First-principles data

The reaction N-H* + SiMe3(NHSiMe3) → N-SiMe3* + SiMe3(NH2) (SiMe3(NHSiMe3) = hexamethyldisilazane) on a-Si$_3$N$_4$ with 4.3 NH$_2$/nm² and 4.3 NH/nm² (1.16 nm² periodic slab, gas held at 10 Pa) was studied in transition-state theory on HSE06-D3(BJ)//r2SCAN+rVV10 (remark: r2SCAN+rVV10 missed its lab check on sticking probabilities; its edge-sharing tetrahedra may be unusually reactive; one patch of a glass that a learned potential made; the slab has a lower form), where its activation energy of the reaction from the adsorbed state, from the local Arrhenius slope at 250 °C equals 1.63 eV, its base-10 logarithm of the unimolecular rate constant from the adsorbed state in s⁻¹ at 250 °C equals -3.6, its log10 of the back-reaction rate constant in s⁻¹ at 250 °C equals -6.0 and its base-10 logarithm of the reactive sticking coefficient, 250 °C equals -13.5.